DFT results

Ni3Si (space group Pm-3m, No. 221), Re at the Ni position by RPBE on r2SCAN geometries (remark: not checked against measurements) => solution energy (against bulk Re and bulk Ni) 1.50 eV
theta-Al2O3 (space group C2/m, No. 12), pair made of F at the O position and Hf at the Al position, charge -1, spin 1/2, on the O site with 3 Al at a mean 1.83 Å and the Al site with 6 O at a mean 1.93 Å, about C1 symmetry, nucleus: O with 3 Al at 1.76 to 1.81 Å, 3.26 Å from the atom with the most spin by HSE06 => isotropic ¹⁷O hyperfine coupling a -44.4 MHz, axial ¹⁷O hyperfine coupling b (A∥ = a + 2b) -6.76 MHz, quadrupole coupling eQVzz/h of ¹⁷O 3.53 MHz, field-gradient asymmetry η 0.34, net spin on the atom (in its Voronoi cell) 0.046 electrons, net s spin on the atom (in its PAW sphere) 0.005 electrons
interstitial H near the interface of SiO2 on Si0.5Ge0.5(001) strained to Si, 4.0 Å into the Si0.5Ge0.5 from interface 2, bonded to 2 Si at charge +1, bonded to 1 Si at charge -1 by TASK (remark: one site in one model; its depth differs with its charge; the same calculation in HSE06 missed its lab check) => effective correlation energy U (charge 0) -0.30 eV
β-Ga2O3, pair made of Fe at the Ga position and a H interstitial, Ga site surrounded by 6 O atoms averaging 2.00 Å away, m_tot(q = +2) = 4 μB, m_tot(q = +1) = 5 μB by DD-r2SCAN (remark: the pair isn't bound at some charges; such barriers missed their lab check, and real ones can be far lower) => classical capture barrier from the configuration-coordinate curves (electron capture at charge +2) 2.30 eV
amorphous In-Ga-Zn oxide (In:Ga:Zn = 1:1:4), O atom (neighbours Zn at 1.95 Å (which has 4 O), Zn at 2.04 Å (3 O), Zn at 2.05 Å (4 O), In at 2.14 Å (5 O); 2.53 Å from the defect) at an O vacancy holding one H (charge +1; as H on metal; the missing O was bonded to 1 In and 3 Zn; nearest metals Zn at 1.8 Å, Zn at 1.8 Å, Zn at 2.0 Å, In at 2.4 Å and Ga at 3.6 Å) by r²SCAN (remark: not checked against measurements; a learned potential made the glass; without the cell's charged background, about 0.2 eV higher per unit of positive charge; with the core hole its sign may differ) => initial-state O 1s binding-energy shift (relative to its element's mean in the defect-free film) 0.51 eV, initial-state O 1s binding-energy shift (relative to the same atom without the defect) 0.45 eV
platinum replacing one tantalum atom 0.6 Å below the nitrogen-terminated (10-11) face of ε-phase TaN by rev-vdW-DF2 (remark: this method missed its lab check on pure metals) => substitution energy (Pt taken from solid Pt, Ta returned to solid Ta) 1.89 eV
amorphous SiO2 surface with 4.1 OH groups per square nanometer, reaction O-H* + O-Al(OMe)2* → (O)2Al(OMe)* + MeOH (later ligand exchange; following O-H* + Al(OMe)3 → O-Al(OMe)2* + MeOH; the grafted Al is bonded to one O and one OH of the surface), computational cell spanning 1.45 nm^2 by HSE06-D3(BJ)//r2SCAN+rVV10 with a ωB97M-V cluster correction (remark: r2SCAN+rVV10 missed its lab check on barriers; one patch of a glass that a learned potential made) => activation barrier 0.23 eV, reverse barrier (from the adsorbed products) 0.36 eV, overall barrier (largest rise from any state to a later one, desorption included) 1.67 eV
zinc-blende BP (space group F-43m, No. 216), Cr at the B position, defect charge +1, spin magnetic moment 2 μB by PBEsol (partly with r2SCAN force constants) + T-matrix (remark: not checked against measurements; leaves out scattering by the defect's spin or reorientation; from a small supercell, whose images affect the defect strongly) => lowest resonant phonon-scattering frequency (sharp or broad, from the scattering phase shifts) 3.7 THz
GaN, pair made of Mg at the Ga position and Mn at the Ga position, charge -1, spin 2, about Cs symmetry, nucleus: Ga with 4 N at 1.92 to 1.96 Å, 3.18 Å from the atom with the most spin, mean of 2 alike by DD-PBE0 on HSE06 geometries (remark: the isotropic part lacks core polarization) => isotropic ⁶⁹Ga hyperfine coupling a 26.6 MHz, axial ⁶⁹Ga hyperfine coupling b (A∥ = a + 2b) 1.64 MHz
H-Ge(111) surface with each top Ge atom singly terminated, etch step (*Ge)GeF3 + HF(g) + HF(g) → *GeH + GeF4(g) + HF(g) (HF breaking the last Ge-Ge back bond, with a second HF as the proton's relay; once the site has reacted with 2 HF), lateral cell size: 1.25 nm² by HSE06-D3(BJ)//r2SCAN+rVV10 with a ωB97M-V cluster correction (remark: not checked against measurements) => co-adsorption energy of both molecules before reaction (negative if bound) -0.81 eV
amorphous In-Ga-Zn-O (In:Ga:Zn = 1:3:2), In atom (bonded to 6 O; 2.83 Å from the defect) at interstitial H (charge +1; as a hydroxyl; nearest metals Ga at 2.3 Å, Zn at 2.4 Å, Zn at 2.4 Å, Ga at 2.7 Å and Zn at 2.7 Å) by r²SCAN (remark: not checked against measurements; a learned potential made the glass; without the cell's charged background, about 0.2 eV higher per unit of positive charge; with the core hole its sign may differ) => initial-state In 1s binding-energy shift (relative to its element's mean in the defect-free film) -0.38 eV, initial-state In 1s binding-energy shift (relative to the same atom without the defect) 0.03 eV
a-In-Ga-O (cation ratio In:Ga = 3:1), O atom (bonded to 3 In and 1 Ga; 2.71 Å from the defect) at an O vacancy holding two H (charge 0; as two H on metals; the missing O was bonded to 3 In and 1 Ga; nearest metals In at 2.1 Å, Ga at 2.2 Å, In at 2.3 Å, In at 2.4 Å and In at 3.3 Å) by LAK on r2SCAN geometries (remark: such values missed their lab check; a learned potential made the glass) => quadrupole coupling C_Q of ¹⁷O 1.70 MHz
AlN(10-10), with one NH2 on each top Al and one H on each top N, reaction N-AlH2(NEtMe2)* + NH3 → N-AlH(NH2)(NEtMe2)* + H2 (co-reactant's ligand exchange; following N-H* + AlH3(NEtMe2) → N-AlH2(NEtMe2)* + H2; the grafted Al is bonded to one N and two NH2 of the surface), 0.93 nm² cell by transition-state theory on r2SCAN+rVV10 (remark: this method missed its lab check on barriers; a ligand had already left the adsorbed group, unlike in the equation; the reference surface relaxed to a lower form; the starting fragment isn't quite the equation's) => log10 of the rate constant of crossing the barrier in s⁻¹ (from the adsorbed state, 300 °C) 6.4, log10 of the rate constant of crossing the barrier in s⁻¹ (from the adsorbed state, 400 °C) 7.2
Si(110) covered with hydrogen except at the reacting site, those unreacted Si-H bonds that were held in place (9 per cell) around the step SiH3CH3(g) → SiH2CH3* + H* (at two bonded surface atoms (bare Si and bare Si)), slab model with a cell area of 1.3 nm² by finite-field PBEsol (remark: not checked against measurements; each bond is taken as a local mode) => summed infrared intensity of their stretches (before the step, field normal to the surface) 67 km/mol
free-standing (001) slab of antipolar orthorhombic (Pbca) HfO2 with 6 cation layers, a × b × c = 10.0 × 5.2 × 5.0 Å for indexing, unterminated, 1 Al_Hf and 1 H_i in a 52 Å² surface cell, dopants in the surface-most cation layer by one-shot HSE06 on r2SCAN+rVV10 orbitals and geometries (remark: not checked against measurements; the k-mesh can miss a band edge) => ionisation energy (face near the dopants) 6.85 eV, ionisation energy (far face) 7.84 eV, electron affinity (face near the dopants) 1.91 eV, electron affinity (far face) 2.90 eV, computed band gap (counting any surface states) 4.94 eV
amorphous In-Ga-Zn oxide (In:Ga:Zn = 1:2:1), Ga atom (bonded to 4 O; 3.21 Å from the defect) at interstitial H (charge -1; as H on metal; nearest metals Zn at 1.6 Å, Ga at 1.9 Å, Ga at 3.0 Å, Ga at 3.1 Å and Ga at 3.2 Å) by LAK on r2SCAN geometries (remark: such values missed their lab check; a learned potential made the glass; usually not the lowest form at this charge) => quadrupole coupling C_Q of ⁷¹Ga -10.1 MHz